First-principles data

With GGA-PBEsol, we obtain for neutral V$_{\mathrm{Cu}}$ (site 2 of 2) in monoclinic silver copper fluoride (AgCu$_{4}$F$_{8}$) (C2/m) (vs. pure elements, 26 atoms/cell) an energy of formation of 0.7 eV.
Calculations on Cu$_{\mathrm{Mo}}$ in D019 MoCo$_{3}$ (P6$_{3}$/mmc) (16.7% Cu doping) with PBEsol+SOC yield a density of states within about 0.4 eV of the Fermi energy of 1.107 states/eV per atom, a total spin magnetic moment of the cell of 9.714 Bohr magnetons, a max. atomic spin moment m$_{s}$ of 0.804 Bohr magnetons and a maximum on-site orbital magnetic moment (absolute value) of 0.032 Bohr magnetons.
With GGA-PBEsol, we obtain for orthorhombic magnesium copper nickel germanide (Mg$_{2}$CuNiGe$_{2}$) (Ibam) (remark: without LO-TO splitting) a top zone-centre optical mode of 263 cm^-1.
With GGA-PBEsol, we obtain for a (10-10) film of Sc3Ir2In3 (about 13 Å thick (on the ordered crystal's own axes), with Mg for the outermost Sc) a work function Φ of 3.9 eV.
Calculations on the (10$\bar{1}$0) surface plane of trigonal rubidium silver cobalt chloride (Rb$_{2}$AgCoCl$_{6}$) (P$\bar{3}$m1) (11.8 Å thick layer) with GGA-PBEsol yield an electron affinity χ of 4.0 eV.
With HSE06, we obtain for monoclinic FrK$_{2}$AgAu$_{2}$Bi$_{2}$ (C2/m) a Debye temperature from elastic wave velocities of 114.4 K.
Calculations on triclinic nickel gold tin antimonide (Ni$_{3}$AuSn$_{2}$Sb) (P1) with HSE06 yield a calculated electronic band gap of 0.0 eV.
With vdW-DF3-opt2, we obtain for Pb$_{\mathrm{Sn}}$ in hexagonal zirconium tin carbide (Zr$_{5}$Sn$_{3}$C) (P6$_{3}$/mcm) (1-in-12 replacement) (remark: doubtful: it includes the strain energy of another functional's geometry) a substitution energy of 0.7 eV.
Calculations on orthorhombic barium copper gold phosphide (BaCuAuP$_{4}$) (Fdd2) with LDA yield a calculated electronic band gap of 0.2 eV.
Calculations on the (10-11) surface of TaPd3 (P63/mmc) (13.2 Å film) with r²SCAN+SOC yield a work function Φ of 4.2 eV.
With GGA-PBEsol, we obtain for the (100) surface plane of tetragonal Ru-Rh-Pt compound RuRh$_{2}$Pt (I$\bar{4}$m2) (7.6 Å thick layer) a density of states within about 0.2 eV of the Fermi energy of 1.709 states/eV per atom.
Calculations on a neutral Ti vacancy in YTiNO2 (I212121) (40-atom cell) with evGW@r²SCAN (remark: doubtful) yield a calculated widest band gap in the vicinity of the Fermi level of 1.929 eV.
Calculations on Sn$_{\mathrm{Ge}}$ in wurtzstannite copper zinc germanium sulfide (1-in-4 replacement) with r²SCAN+D3(BJ) yield a substitution energy of 0.0 eV.
Calculations on the (100) surface plane of tetragonal Mn-Ga compound Mn$_{2}$Ga$_{5}$ (P4/mbm) (4.3 Å thick layer) with LDA yield a density of states within about 0.2 eV of the Fermi energy of 0.649 states/eV per atom, a spin polarization ratio near the Fermi energy of -28.37 % and a max. atomic spin moment m$_{s}$ of 1.969 Bohr magnetons.
Calculations on the (10$\bar{1}$0) surface plane of hexagonal Mg-Ru-Rh-Sn compound Mg$_{3}$RuRh$_{2}$Sn$_{3}$ (P$\bar{6}$2m) (19.5 Å thick layer) with HSE06 yield a density of states within about 0.2 eV of the Fermi energy of 0.378 states/eV per atom.
Calculations on the (100) surface plane of orthorhombic Li-Sr-Bi compound LiSrBi (Pnma) (8.1 Å thick layer) with WC (remark: doubtful: the cells may differ in a second way, such as a distortion that only some of them made, so their differences needn't come from the stated change) yield a calculated electronic band gap of 0.5 eV.
Calculations on trigonal sodium tantalum vanadium telluride (Na$_{9}$TaV$_{2}$Te$_{12}$) (P3m1) with r²SCAN yield an E$_{f}$ of -0.7 eV atom⁻¹.
With HISS, we obtain for Pt4S2Se3Te3 (Cm) a calculated electronic band gap of 0.0 eV.
With DD-r²SCANH, we obtain for neutral V$_{\mathrm{P}}$ (site 1 of 3) in monoclinic ordered AlP$_{0.5}$As$_{0.5}$ (C2) (36-site supercell) (remark: doubtful: a hybrid seldom loses a moment, so this one has probably kept a false state from its start) a calculated widest band gap in the vicinity of the Fermi level of 1.112 eV, a calculated HOMO-LUMO energy gap ΔE$_{HL}$ of 0.000 eV, a total spin magnetic moment of the cell of 0.000 Bohr magnetons and a max. atomic spin moment m$_{s}$ of 0.000 Bohr magnetons.
With HSE06, we obtain for monoclinic La-Au-Zn-Al compound LaAu$_{2}$ZnAl$_{2}$ (C2/m) a density of states within about 0.4 eV of the Fermi energy of 0.397 states/eV per atom.
With rVV10, we obtain for Si$_{\mathrm{Al}}$ (next to 3 Al, 3 Co, 3 Cu and 2 Ir) in monoclinic Ir-Co-Cu-Al compound IrCo$_{2}$Cu$_{2}$Al$_{5}$ (C2/m) (1-in-15 replacement) a density of states within about 0.4 eV of the Fermi energy of 0.442 states/eV per atom.
With HSE06, we obtain for the (101) surface of La2Cu2Ga (P4/mbm) (7.0 Å film) (remark: doubtful: it includes the strain energy of another functional's geometry) a γ$_{surf}$ of 1.0 J/m².
With HSE03, we obtain for triclinic Fe-Al-In compound Fe$_{9}$Al$_{7}$In$_{5}$ (P1) a calculated electronic band gap of 0.0 eV.
With HSE06, we obtain for monoclinic indium tin selenide (In$_{5}$SnSe$_{6}$) (Cm) (well-separated dopants) (remark: doubtful: it includes the strain energy of another functional's geometry) a pair interaction energy (negative = attractive) of 0.712 eV.
Calculations on the (11$\bar{2}$0) surface plane of rhombohedral La-Au-Cu compound LaAuCu$_{2}$ (R3m) (8.6 Å thick layer) with HSE06 yield a calculated electronic band gap of 0.0 eV.
With HSE06, we obtain for orthorhombic ordered Cd$_{0.5}$Hg$_{0.5}$As$_{2}$ (F222) (remark: doubtful: it includes the strain energy of another functional's geometry) a mixing energy relative to CdAs$_{2}$ and HgAs$_{2}$ in the I4122 structure of 4.135 meV per atom.
With GGA-PBEsol, we obtain for In$_{\mathrm{Sn}}$ in trigonal Y-Ni-Sn compound YNiSn (P31m) (1-in-9 replacement) a substitution energy of 0.5 eV.
Calculations on cubic Ca$_{6}$HfSe$_{2}$S$_{6}$ (Fm$\bar{3}$m) with HSE06 yield an orientationally averaged effective hole mass (harmonic average) of 0.615 mₑ and a mixing energy relative to Ca$_{6}$HfS$_{8}$ and Ca$_{6}$HfSe$_{8}$ in the Fm$\bar{3}$m structure of 12.49 meV per atom.
Calculations on the (11-20) surface of CdHgSSe (P3m1) (8.5 Å film) with HSE06 yield a calculated direct band gap of 2.076 eV.
Calculations on vanadium on the molybdenum site (site 3 of 3) in trigonal hafnium molybdenum nitride (HfMoN$_{2}$) (P312) (1-in-9 replacement) with r²SCAN+SOC (remark: doubtful: it includes the strain energy of another functional's geometry) yield a substitution energy of -0.9 eV.
Calculations on tetragonal Sc-Ru-Pt compound Sc$_{3}$Ru$_{2}$Pt (P4/mmm) with r²SCAN yield a density of states within about 0.2 eV of the Fermi energy of 0.416 states/eV per atom.
Calculations on Ta2NbVS10 (Pm) with r²SCAN+D3(BJ) yield an atomic volume of 27 Å³/atom.